Calculated properties

tetragonal ScIrPdIn (space group No. 119) was studied in HSE06, where its lowest optical phonon at the zone centre (negative if imaginary) equals 107.5 cm⁻¹.
trigonal AlPSiS (space group No. 156) was studied in r2SCAN+D3(BJ), where its hole mass (harmonic mean over directions) equals 0.553 m_e.
Within HSE06, Ga2Al2In3P7 (space group Imm2) is found to have a formation energy of -0.49 eV/atom.
Within PET-OMat-S (machine-learned potential), orthorhombic Ga₅PAs₂Sb₂ (space group No. 44) is found to have a formation energy of -0.24 eV/atom.
Within HSE06, orthorhombic FrAuS (space group No. 63) is found to have a calculated band gap of 2.61 eV.
BaLuPd2P2 (space group P-3m1) (on the lattice of BaLaPd2P2) was studied in PBEsol, where its resistivity at 300 K equals 24.8 μΩ cm.
tetragonal Hf₂NbIn (space group No. 123) was studied in OFR2, where its volume equals 20.3 Å³/atom.
Within r2SCAN, hexagonal CaCdAsH (space group No. 186) (+0.5% [112̄0] uniaxial strain) is found to have a static dielectric constant of 15.8.
Within PET-OMat-S (machine-learned potential), rhombohedral CoPdGe₄ (space group No. 166) (remark: doubtful: it relaxed to a cell whose proportions differ from the given one's by over 8%) is found to have a lowest optical phonon at the zone centre (negative if imaginary) of 64.60 cm⁻¹.
trigonal InAl₄BAs₆ (space group No. 156) was studied in PBEsol, where its shear modulus (Hill average) equals 36.82 GPa, its Young's modulus (Hill average) equals 94.50 GPa, its elastic constant C11 equals 120.8 GPa, its elastic constant C12 equals 49.95 GPa, its elastic constant C13 equals 39.99 GPa and its elastic constant C33 equals 154.2 GPa.
Within PBEsol, trigonal LiZnBiF₆ (space group No. 143) is found to have an elastic constant C13 of 47.01 GPa, an elastic constant C33 of 121.3 GPa, an elastic constant C44 of 34.06 GPa, a Poisson's ratio (Hill average) of 0.301, a longitudinal speed of sound in a polycrystal of 3.895 km/s and a transverse speed of sound in a polycrystal of 2.079 km/s.
Within PET-OMat-S (machine-learned potential), tetragonal Co₂NiAl (space group No. 123) (-1% [110] uniaxial strain) is found to have a lowest optical phonon at the zone centre (negative if imaginary) of 171.3 cm⁻¹.
orthorhombic WZrO₄ (space group No. 44) (same cell size and shape as WMoO₄) was studied in r2SCAN, where its density of states within about 0.2 eV of the Fermi level equals 0.262 states/eV per atom.
moganite (SiO₂) ((010) biaxial strain, ε = +1.5%) was studied in r2SCAN, where its longest distance from O to its first shell of neighbours equals 1.621 Å and its strain normal to the (010) plane equals 0.137 %.
10H-SiC (space group No. 156) ((101̄0) biaxial strain, ε = +1%) was studied in r2SCAN, where its lowest optical phonon at the zone centre (negative if imaginary) equals 92.86 cm⁻¹, its mean electronic relative permittivity equals 6.661 and its long-wavelength refractive index (mean over directions) equals 2.581. In experiments on unstrained SiC (3C, F-43m), the electronic permittivity is 6.52. In experiments on unstrained SiC (hexagonal (moissanite), P63mc), the refractive index is 2.65 (single crystal).
Within PET-OMAD-S (machine-learned potential), rhombohedral Zn₄STe₃ (space group No. 160) is found to have a formation energy of -0.46 eV/atom.